Calculated properties

Crystal & Symmetry & Theory & Result \\
\hline
Pr2ZrSe5 & Pnma & r²SCAN & average Pr Bader charge 1.89 e; average Zr Bader charge 2.04 e; average Se Bader charge -1.16 e \\
AlTa(PO4)2(SO4) & Cc, #9 & r²SCAN & average Al Bader charge 2.64 e; average Ta Bader charge 3.15 e; average P Bader charge 3.93 e; average S Bader charge 4.19 e; average O Bader charge -1.49 e \\
CaAl2(NH2)8 & Pc, #7 & r²SCAN+rVV10 & average Ca Bader charge 1.59 e; average Al Bader charge 2.51 e; average N Bader charge -1.55 e; average H Bader charge 0.36 e \\
LaVN2 & C2, #5 & r²SCAN & average La Bader charge 1.77 e; average V Bader charge 1.53 e; average N Bader charge -1.65 e \\
Zn2PdCl6 & C2/c, #15 & r²SCAN+rVV10 & average Zn Bader charge 1.19 e; average Pd Bader charge 0.71 e; average Cl Bader charge -0.52 e \\
Sr2Pd2Au & Immm, #71 & r²SCAN & average Sr Bader charge 1.35 e; average Pd Bader charge -0.88 e; average Au Bader charge -0.92 e \\
Na3Ag3ZnCl8 & R-3m & r²SCAN & average Na Bader charge 0.88 e; average Ag Bader charge 0.63 e; average Zn Bader charge 1.23 e; average Cl Bader charge -0.72 e \\
NiAlP & F-43m, #216 & r²SCAN & average Ni Bader charge -1.15 e; average Al Bader charge 2.19 e; average P Bader charge -1.05 e \\
Sc6SnSi2 & Immm, #71 & r²SCAN & average Sc Bader charge 1.10 e; average Sn Bader charge -2.39 e; average Si Bader charge -2.12 e \\
Sc2PdGa9 & P4/mmm, #123 & r²SCAN & average Sc Bader charge 1.42 e; average Pd Bader charge -0.59 e; average Ga Bader charge -0.25 e \\
MgGaSb & Pnma, #62 & r²SCAN & average Mg Bader charge 1.55 e; average Ga Bader charge 0.08 e; average Sb Bader charge -1.63 e \\
NbMn2Pd8 & C2/m, #12 & r²SCAN & average Nb Bader charge 1.54 e; average Mn Bader charge 0.87 e; average Pd Bader charge -0.41 e \\
ZnNi7Fe16O32 & P1, #1 & r²SCAN+U & average Zn Bader charge 1.34 e; average Ni Bader charge 1.32 e; average Fe Bader charge 1.88 e; average O Bader charge -1.27 e \\
CuGaI2Br2 & C2, #5 & r²SCAN+rVV10 & average Cu Bader charge 0.46 e; average Ga Bader charge 1.20 e; average I Bader charge -0.33 e; average Br Bader charge -0.50 e \\
Sc4MgPdZn2 & R-3m, #166 & r²SCAN & average Sc Bader charge 1.40 e; average Mg Bader charge 1.11 e; average Pd Bader charge -2.16 e; average Zn Bader charge -2.27 e \\
Na2CeGeTe4 & P2/m, #10 & r²SCAN+rVV10 & average Na Bader charge 0.85 e; average Ce Bader charge 1.68 e; average Ge Bader charge 0.55 e; average Te Bader charge -0.98 e \\
Ag2NiRhO4 & P2/m, #10 & r²SCAN+U & average Ag Bader charge 0.53 e; average Ni Bader charge 1.36 e; average Rh Bader charge 1.55 e; average O Bader charge -1.00 e \\
C12H19O4P & P21 & r²SCAN+rVV10 & average C Bader charge 0.03 e; average H Bader charge 0.09 e; average P Bader charge 3.88 e; average O Bader charge -1.47 e \\
Ca2Ir4Ge3Si & P-4m2 & r²SCAN & average Ca Bader charge 1.44 e; average Ir Bader charge -1.25 e; average Ge Bader charge 0.35 e; average Si Bader charge 1.04 e \\
Tl3AlBr6 & Cmc21 & r²SCAN+rVV10 & average Tl Bader charge 0.68 e; average Al Bader charge 2.36 e; average Br Bader charge -0.74 e \\
ordered Mg0.9375Zn0.0625 & P-6m2, #187 & r²SCAN & average Zn Bader charge -2.43 e \\
VPt9Ga2 & P4/mmm & r²SCAN & average V Bader charge 1.45 e; average Pt Bader charge -0.38 e; average Ga Bader charge 0.98 e \\
CeMnAsO & P4/nmm, #129 & r²SCAN & average Ce Bader charge 2.00 e; average Mn Bader charge 0.74 e; average As Bader charge -1.42 e; average O Bader charge -1.33 e \\
Ni15AlGe4 & P4/mmm, #123 & r²SCAN & average Ni Bader charge -0.20 e; average Al Bader charge 2.05 e; average Ge Bader charge 0.22 e \\
Zr2RuCu & P4/mmm, #123 & r²SCAN & average Zr Bader charge 1.42 e; average Ru Bader charge -1.78 e; average Cu Bader charge -1.06 e \\
LaPdPt2Al2 & P-3m1, #164 & r²SCAN & average La Bader charge 1.66 e; average Pd Bader charge -0.80 e; average Pt Bader charge -2.36 e; average Al Bader charge 1.93 e \\
ZrTaW4 & F-43m, #216 & r²SCAN & average Zr Bader charge 1.61 e; average Ta Bader charge 0.94 e; average W Bader charge -0.64 e \\
Ag2HgCl4 & I-4 & r²SCAN+rVV10 & average Ag Bader charge 0.61 e; average Hg Bader charge 0.90 e; average Cl Bader charge -0.53 e \\
K2Re3C2N2Se5 & P2_1/c, #14 & r²SCAN & average K Bader charge 0.88 e; average Re Bader charge 0.80 e; average C Bader charge 0.71 e; average N Bader charge -1.48 e; average Se Bader charge -0.53 e \\
CsInThCl6 & P-31c, #163 & r²SCAN+rVV10 & average Cs Bader charge 0.89 e; average In Bader charge 0.83 e; average Th Bader charge 2.62 e; average Cl Bader charge -0.72 e \\
Nb2FePdSn2 & I-42d & r²SCAN & average Nb Bader charge 1.14 e; average Fe Bader charge -0.85 e; average Pd Bader charge -1.34 e; average Sn Bader charge -0.05 e \\
Y3Mg3PdCuGa & P-6, #174 & r²SCAN & average Y Bader charge 1.54 e; average Mg Bader charge 1.28 e; average Pd Bader charge -2.85 e; average Cu Bader charge -3.11 e; average Ga Bader charge -2.51 e \\